Calculated properties

We ran DFT-PBEsol on Ni (space group Fm-3m) (fully relaxed (110)[1-10] shear deformation) and found that its separation of the neighboring nickel atoms pulled apart most when sheared to 0% strain is 2.450 Å, its separation of the neighboring nickel atoms pulled apart most when sheared to 1.4% strain is 2.459 Å, its separation of the neighboring nickel atoms pulled apart most when sheared to 3.5% strain is 2.473 Å, its separation of the neighboring nickel atoms pulled apart most when sheared to 7% strain is 2.500 Å, its separation of the neighboring nickel atoms pulled apart most when sheared to 10.5% strain is 2.528 Å and its separation of the neighboring nickel atoms pulled apart most when sheared to 14% strain is 2.559 Å.

We ran DFT-r2SCAN on the Ni-Al compound NiAl (space group Pm-3m) (fully relaxed (112)[-1-11] shear deformation) and found that its separation of the neighboring nickel atoms pulled apart most when sheared to 17.5% strain is 3.192 Å, its separation of the neighboring nickel atoms pulled apart most when sheared to 21% strain is 3.260 Å, its separation of the neighboring nickel atoms pulled apart most when sheared to 24.5% strain is 3.325 Å, its separation of the neighboring nickel atoms pulled apart most when sheared to 28% strain is 3.390 Å, its separation of the neighboring nickel atoms pulled apart most when sheared to 31.5% strain is 3.452 Å and its separation of the neighboring nickel atoms pulled apart most when sheared to 35% strain is 3.509 Å.